intermetallic PdAuAgCd (R-3m), at 5 GPa | DFT-PBE | N(E) within ~0.2 eV of EF 0.335 states/eV per atom
CaCdPF (P4/nmm) | PET-MAD-S 1.6 (machine-learned potential) | modulus of rigidity (Hill average) 22.20 GPa | E_Hill 59.47 GPa | elastic stiffness c11 123.3 GPa | elastic stiffness c12 31.49 GPa | elastic stiffness c13 43.92 GPa | elastic stiffness c33 77.80 GPa
RuNbO4 (Cmmm) | PBE+rVV10L (remark: doubtful: it includes the strain energy of another functional's geometry) | E_f -1.89 eV/atom
yttrium lutetium oxide (YLuO3) (P6_3/mmc), -3.6% uniaxial strain along [0001] | DFT-PBEsol | strain energy per atom 10.62 meV per atom | uniaxial stress (tension positive) -6.223 GPa